DFT results

Within r²SCAN+rVV10, ZnEt2 adsorbed on bare WC(0001), ending in W (coverage 1.14 per nm², intact) (remark: at best metastable, as a reacted form is lower in r2SCAN+rVV10) is found to have a shortest Zn_ads–W_surf bond distance of 2.57 Å, a shortest C_ads–W_surf bond distance of 2.77 Å, a largest change in d(Zn–C) from the free to the adsorbed molecule of 0.072 Å and a largest change in C–C bond distance upon adsorption of -0.012 Å.